Calculated properties

Nb1 Si2 (space group P6₂22), K on the Si site | r2SCAN | Bader charge of K: 0.47 e | magnetic moment of K: 0 μB | relaxation volume: 15.0 Å³ | shortest K-Nb distance: 2.77 Å | shortest K-Si distance: 2.78 Å
potassium interstitial in amorphous SnO₂, charge state +1, averaged over cells | r2SCAN (remark: a learned potential made the glass) | Bader charge of K (at the transition state of migration): 0.76 e | net spin moment (at the transition state of migration): 0.0 μB | distance from K to its nearest atom (at the transition state of migration): 2.30 Å | strain energy of the glass (at the transition state of migration): 2.95 eV
Al2 Pt1 (space group Fm3̄m), K on the Al site | r2SCAN | Bader charge of K: 0.61 e | magnetic moment of K: 0 μB | relaxation volume: 16.2 Å³ | shortest K-Pt distance: 2.78 Å | shortest K-Al distance: 3.09 Å
Al3 Ru2 (space group I4/mmm), K on the Al site, most stable of the symmetry-inequivalent sites | r2SCAN | Bader charge of K: 0.42 e | magnetic moment of K: 0 μB | relaxation volume: 12.2 Å³ | shortest K-Ru distance: 2.73 Å | shortest K-Al distance: 2.74 Å
Cu (space group Fm3̄m), substitutional K impurity | r2SCAN | Bader charge of K: 0.54 e | magnetic moment of K: 0 μB | relaxation volume: 17.3 Å³ | shortest K-Cu distance: 2.70 Å
Al1 Sc1 (space group Pm3̄m), vacancy-mediated migration of K, on the Al sublattice, in a pair with one Al vacancy | r2SCAN | Bader charge of K (at the transition state): 0.45 e | magnetic moment of K (at the transition state): 0 μB | relaxation volume (at the transition state): 29.2 Å³ | shortest K-Sc distance (at the transition state): 2.80 Å | shortest K-Al distance (at the transition state): 3.16 Å
Ru (space group P6₃/mmc), vacancy-mediated migration of K, on the Ru sublattice, in a pair with one Ru vacancy | r2SCAN | Bader charge of K (in the lowest state): 0.51 e | magnetic moment of K (in the lowest state): 0 μB | relaxation volume (in the lowest state): 3.8 Å³ | shortest K-Ru distance (in the lowest state): 2.51 Å
an extra K atom in amorphous Ru80P20, relaxed from the largest voids, mean over sites | r2SCAN (remark: a learned potential made the glass) | Bader charge of K (at rest): 0.62 e | Bader volume of K (at rest): 13.6 Å³ | magnetic moment of K (at rest): 0 μB | distance from K to its nearest atom (at rest): 2.77 Å